First-principles data

- Ta₃Si (P1), niobium substituting for tantalum (Nb_{Ta}) (4-fold site), 1 in every 24 substituted: PBEsol (remark: doubtful: it relaxed to a cell whose proportions differ from the given one's by over 8%) energy of substitution -0.05 eV
- L12 Rh₃V, silver substituting for rhodium (Ag_{Rh}), 1 in every 24 substituted: PBEsol energy of substitution 1.49 eV
- SbTeI (C2/m), S substituting for Te, 1 in 12: LDA (remark: doubtful: it includes the strain energy of another functional's geometry) energy of substitution -0.36 eV
- GeSiO₄ (Cmmm), hydrogen substituting for oxygen (H_{O}) (next to 1 Ge and 2 Si), 1 in every 16 substituted: r2SCAN energy of substitution 6.73 eV
- AlCo₃Ti₂ (Cmmm), tantalum substituting for titanium (Ta_{Ti}), 1 in every 8 substituted: PBEsol energy of substitution 0.75 eV
- AlB₃As₄ (R3m), silicon substituting for arsenic (Si_{As}) (site 4 of 4), 1 in every 16 substituted: r2SCAN energy of substitution 0.42 eV
- In₂Pd₉Y (P4/mmm), silver substituting for palladium (Ag_{Pd}) (site 4 of 4), 1 in every 18 substituted: PET-OMat-S (machine-learned potential) energy of substitution 0.24 eV
- Ga₄CdO₇ (C2/c), silicon substituting for gallium (Si_{Ga}) (site 2 of 2), 1 in every 8 substituted: LDA (remark: doubtful: it includes the strain energy of another functional's geometry) energy of substitution -1.62 eV
- K2HF (P4/mmm), Ba substituting for K (next to 4 F and 2 H), 1 in 16: mBEEF (remark: doubtful: it includes the strain energy of another functional's geometry) energy of substitution 1.15 eV
- rhombohedral Al₈Mn₅, silver substituting for manganese (Ag_{Mn}) (next to 6 Al and 6 Mn), 1 in every 10 substituted: PBEsol (remark: doubtful) energy of substitution 1.32 eV
- MgNa₃HP₂O₈ (P-1), silicon substituting for phosphorus (Si_{P}), 1 in every 6 substituted: MACE-MPA-0 (machine-learned potential) energy of substitution 0.56 eV
- RuTaBa₂O₆ (Fm-3m), antimony substituting for tantalum (Sb_{Ta}), 1 in every 4 substituted: LDA (remark: doubtful: it includes the strain energy of another functional's geometry) energy of substitution 7.94 eV
- gamma-MoC, antimony substituting for molybdenum (Sb_{Mo}), 1 in every 18 substituted: HSE06 energy of substitution 6.06 eV
- Zn₅AuCa₆ (C2/m), indium substituting for zinc (In_{Zn}) (next to 8 Ca), 1 in every 15 substituted: PBEsol energy of substitution -0.59 eV
- enargite-type Cu₃PS₄, tellurium substituting for copper (Te_{Cu}) (site 1 of 2), 1 in every 12 substituted: HSE06 (remark: doubtful: it includes the strain energy of another functional's geometry) energy of substitution 3.17 eV
- zinc-blende ZnTe, carbon substituting for zinc (C_{Zn}), 1 in every 16 substituted: BEEF-vdW energy of substitution 5.27 eV
- ilmenite-type ZnSiO₃, bismuth substituting for zinc (Bi_{Zn}), 1 in every 8 substituted: LAK (remark: doubtful: it includes the strain energy of another functional's geometry) energy of substitution 5.70 eV
- SnGa₅Ti₄ (P4/m), mercury substituting for gallium (Hg_{Ga}) (next to 5 Ga, 1 Sn and 6 Ti), 1 in every 15 substituted: AM05 (remark: doubtful: it includes the strain energy of another functional's geometry) energy of substitution 0.89 eV
- Ga₅InS₆ (P3m1), zinc substituting for indium (Zn_{In}), 1 in every 4 substituted: r2SCAN+D3(BJ)-ATM energy of substitution 0.85 eV
- Ga₂Au₂MgSr (P-3m1), indium substituting for magnesium (In_{Mg}), 1 in every 9 substituted: PET-OMAD-S (machine-learned potential) energy of substitution 0.92 eV
- Ni₄Y₂GeSb₃ (P-4m2), tin substituting for antimony (Sn_{Sb}) (4-fold site), 1 in every 12 substituted: PET-MAD-S 1.6 (machine-learned potential) energy of substitution 0.04 eV
- Sb₄Te₃ (R-3m), manganese substituting for antimony (Mn_{Sb}) (6-fold site), 1 in every 28 substituted: SevenNet-l3i5 (machine-learned potential) energy of substitution 0.05 eV
- CuCo₂Si₂ (P4/mbm), rhodium substituting for cobalt (Rh_{Co}), 1 in every 12 substituted: PBEsol energy of substitution -0.10 eV
- Al₃RhMg₂ (R-3m), ruthenium substituting for rhodium (Ru_{Rh}), 1 in every 4 substituted: MACE-MPA-0 (machine-learned potential) energy of substitution 0.69 eV
- InSc₄YN₆ (P3m1), titanium substituting for scandium (Ti_{Sc}) (site 3 of 4), 1 in every 12 substituted: r2SCAN energy of substitution 0.65 eV
- δ-Al3Ni2 (P-3m1), As substituting for Al (11-fold site), 1 in 18: LDA (remark: doubtful: it includes the strain energy of another functional's geometry) energy of substitution 0.57 eV
- KV3O8 (P21/m), Ba substituting for K, 1 in 4: r2SCAN energy of substitution -3.21 eV
- Sc6IrTe2 (P31m), Cl substituting for Te, 1 in 12: HSE06 energy of substitution 0.47 eV
- L12 Pt₃Ti, tungsten substituting for titanium (W_{Ti}), 1 in every 8 substituted: PET-OMat-S (machine-learned potential) energy of substitution 3.10 eV
- Ni₃PdLaB (P6/mmm), manganese substituting for nickel (Mn_{Ni}), 1 in every 18 substituted: WC (remark: doubtful: it includes the strain energy of another functional's geometry) energy of substitution 0.92 eV
- Pd2In3 (P-3m1), Ir substituting for Pd, 1 in 12: r2SCAN energy of substitution 0.62 eV
- Ga₂Ni₄YLa (P-6m2), copper substituting for nickel (Cu_{Ni}) (next to 3 Ga, 1 La, 3 Ni and 3 Y), 1 in every 16 substituted: r2SCAN energy of substitution 0.24 eV